formula & space group & functional & mixing energy relative to GaP and GaAs in the F$\bar{4}$3m structure [meV/atom] \\
\hline
Ga$_{4}$As$_{3}$P & #215 & PBE & 6.755 \\
CuAu-ordered Ga$_{2}$AsP & - & WC & 7.078 \\